Simulation summary

Crystal; Symmetry; Case; Functional; Remark; Surface energy [J/m2]
tetragonal Sn₂GaMgBa(100) slab; No. 119; film thickness 7.0 Å; r2SCAN meta-GGA; -; 0.62
alpha-CV₂(110) slab; -; film thickness 3.5 Å; PET-OMAD-S (machine-learned potential); -; 2.83
Ir8Co; I4/mmm; (100) surface, 4.0 Å film; LDA+SOC; doubtful: it includes the strain energy of another functional's geometry; 3.41
hexagonal RuB(10-10) slab; No. 194; film thickness 7.4 Å; SevenNet-l3i5 (machine-learned potential); -; 2.02
CsCl-type ThSb(110) slab; -; film thickness 10.8 Å; HSE06 hybrid DFT; doubtful: it includes the strain energy of another functional's geometry; 0.77
Ag3In; P63/mmc; (0001) surface, 9.5 Å film; PET-OMat-S (machine-learned potential); -; 0.60
trigonal Al₂InPSb₂(11-20) slab; No. 156; film thickness 4.3 Å; PET-MAD-S 1.6 (machine-learned potential); -; 0.44
β-CdAg₂I₄(101) slab; No. 121; film thickness 11.3 Å; HSE06 hybrid DFT; -; 0.07
tetragonal In₂NbHf₅(100) slab; No. 139; film thickness 4.3 Å; HSE06 hybrid DFT; doubtful: it includes the strain energy of another functional's geometry; 1.63
Nb2W5; R-3m; (0001) surface, 19.3 Å film; HSE06 hybrid DFT; doubtful: it includes the strain energy of another functional's geometry; 3.82
SrPdNiAl5; Imm2; (100) surface, 10.1 Å film; r2SCAN meta-GGA; -; 1.37
rhombohedral AlPtLa₂(11-20) slab; No. 160; film thickness 9.1 Å; optPBE-vdW; doubtful: it includes the strain energy of another functional's geometry; 1.08
trigonal WV₂(10-10) slab; No. 164; film thickness 11.0 Å; HSEsol; doubtful: it includes the strain energy of another functional's geometry; 3.32
tetragonal Pt₈Ru(110) slab; No. 139; film thickness 11.7 Å; r2SCAN meta-GGA; -; 1.93
monoclinic SnRhTe(010) slab; No. 14; film thickness 9.9 Å; HISS+SOC; doubtful: it includes the strain energy of another functional's geometry; 1.18
tetragonal Y₂Ge₃N₄O₃(100) slab; No. 113; film thickness 11.7 Å; r2SCAN+D3(BJ); -; 2.18
Sr3Cu2O5; Immm; (010) surface, 3.9 Å film; vdW-DF-cx; doubtful: it includes the strain energy of another functional's geometry; 1.27
orthorhombic PtSnO₄(010) slab; No. 65; film thickness 6.6 Å; r2SCAN meta-GGA; -; 1.20
orthorhombic Ga₂InN₂As(100) slab; No. 44; film thickness 5.2 Å; MS-B86bl; doubtful: it includes the strain energy of another functional's geometry; 0.70
monoclinic AgLa₂F₈(010) slab; No. 12; film thickness 16.9 Å; r2SCAN meta-GGA; -; 0.46
Ta2C; P-31m; (10-10) surface, 7.8 Å film; r2SCAN+SOC; doubtful: it includes the strain energy of another functional's geometry; 3.53
tetragonal ZnAgAu₂(110) slab; No. 123; film thickness 4.2 Å; DFT (PBEsol); -; 1.03
monoclinic Al₂GaN₃(100) slab; No. 12; film thickness 6.2 Å; r2SCAN meta-GGA; -; 1.28
tetragonal ScY₂Mg(110) slab; No. 99; film thickness 12.4 Å; HISS; doubtful: it includes the strain energy of another functional's geometry; 1.02